1. the transition state of the gas-phase protolysis W(CH3)6 + CH3OH → W(CH3O)(CH3)5 + CH4, singlet path: ωB97X-D3(BJ) length of the breaking W–C bond 2.46 Å, W–C Mayer BO (bond being broken) 0.61, length of the breaking H–O bond 1.22 Å, H–O Mayer BO (bond being broken) 0.43, r(W–O) for the bond being formed 2.21 Å, W–O Mayer bond order (forming bond) 0.49
2. protolytic elimination of CH4 from W(CH3)6 + HCOOH to form W(HCOO)(CH3)5 in the gas phase: ωB97X-D3(BJ) R_W–C (reacting bond in reactant 1) 2.13 Å, Mayer bond order of the reacting W-C bond in the first reactant 1.09, Hirshfeld charge q_W in reactant 1 0.64 e, bond distance d(H–O) (reactant 2, reacting bond) 0.97 Å, second-reactant Mayer bond order for the H–O bond that undergoes reaction 0.95